formula & space group & case & method & result \\
\hline
O6 Sn1 Sr1 Te1 & P312, #149 & - & MACE-MPA-0 (machine-learned potential) & elastic stiffness c44 32.10 GPa; VRH Poisson's ratio 0.286; v_L (polycrystal) 5.215 km/s; transverse sound velocity v_t of the polycrystalline aggregate 2.854 km/s; elastic-constant Debye temperature T_D 381.9 K \\
Cd1 Pb3 S4 & P4/mmm, #123 & - & PET-MAD-S 1.6 (machine-learned potential) & elastic stiffness c44 16.77 GPa; VRH Poisson's ratio 0.295; v_L (polycrystal) 3.632 km/s; transverse sound velocity v_t of the polycrystalline aggregate 1.957 km/s; elastic-constant Debye temperature T_D 221.6 K \\
K2Au & P6/mmm & on the lattice of K2Cu & AM05 & elastic stiffness c44 1.85 GPa \\
Al3 Ge2 La3 Ni1 & P6̄2m, #189 & - & MACE-MPA-0 (machine-learned potential) & elastic stiffness c44 66.33 GPa; VRH Poisson's ratio 0.285; v_L (polycrystal) 4.391 km/s; transverse sound velocity v_t of the polycrystalline aggregate 2.408 km/s; elastic-constant Debye temperature T_D 284.6 K \\
Hg2CdSTe2 & I-4m2 & - & r²SCAN & elastic stiffness c44 14.83 GPa; VRH Poisson's ratio 0.373; v_L (polycrystal) 2.992 km/s; transverse sound velocity v_t of the polycrystalline aggregate 1.348 km/s; elastic-constant Debye temperature T_D 142.4 K \\
Ru4 Ti1 W3 & I4/mmm, #139 & using the Nb₃Ru₄Ti cell parameters & PET-OMat-S (machine-learned potential) & elastic stiffness c44 99.01 GPa; VRH Poisson's ratio 0.357; v_L (polycrystal) 4.773 km/s; transverse sound velocity v_t of the polycrystalline aggregate 2.252 km/s; elastic-constant Debye temperature T_D 300.9 K \\
Al8 Ga4 Ni1 Pt1 Y2 & I4/mmm, #139 & - & SevenNet-l3i5 (machine-learned potential) & elastic stiffness c44 25.63 GPa; VRH Poisson's ratio 0.370; v_L (polycrystal) 5.022 km/s; transverse sound velocity v_t of the polycrystalline aggregate 2.279 km/s; elastic-constant Debye temperature T_D 291.6 K \\
Ga1 In1 Li2 Y4 & R3̄m, #166 & - & PET-OMat-S (machine-learned potential) & elastic stiffness c44 24.76 GPa; VRH Poisson's ratio 0.257; v_L (polycrystal) 4.259 km/s; transverse sound velocity v_t of the polycrystalline aggregate 2.435 km/s; elastic-constant Debye temperature T_D 276.6 K \\